HSE06 run on CoNi in P-3m1, (10-11) surface plane, 8.2 Å film (remark: doubtful: the cells may be in different spin or electronic states, so their differences needn't come from the stated change) finished: net magnetic moment μ = 1.44 Bohr magnetons per atom
PET-OMat-S (machine-learned potential) run on ScPd4As2 in P4_2/mnm, silicon at the arsenic position, 1 in 8 finished: substitutional energy = -0.66 eV
BEEF-vdW run on cubic perovskite RbUO3, potassium at the rubidium position, 1 in 7 finished: net spin magnetisation per cell = 7.001 μ_B, largest local spin magnetic moment μ_spin = 1.067 μ_B
r2SCAN+rVV10 run on CuSiO3 in Pmma, antimony at the copper position, 1 in 8 (remark: not the ground state) finished: net spin magnetisation per cell = 6 μ_B, largest local spin magnetic moment μ_spin = 0.683 μ_B